Simulation summary

Crystal, Case, Method, Remark, "Average reaction energy per adsorbate (uncoated surface and gas as reference, negative = favourable) [eV]", WF of the uncoated surface [eV]
clean Ni(111), "ordered monolayer of the carboxylic acid C9H18O2 (R-COOH → RCOO* + ½ H2, R = octyl), molecules packed at 4.81 per nm², 1 to a cell", BEEF-vdW on rev-vdW-DF2 geometries, not checked against measurements, -1.16, 5.27
uncoated RuAl(110) substrate, "ordered monolayer of the thiol C12H26S (R-SH → RS* + ½ H2, R = dodecyl), molecules packed at 5.32 per nm², 2 to a cell", BEEF-vdW on rev-vdW-DF2 geometries, not checked against measurements; r2SCAN+rVV10's magnetism here may be an artefact, -2.26, 4.91